Formula  Space group  Method  Softest optical mode frequency at q = 0 (negative if unstable) [cm⁻¹]
lithium scandate (LiScO2)  P4_12_12  MACE-MPA-0 (machine-learned potential)  35.13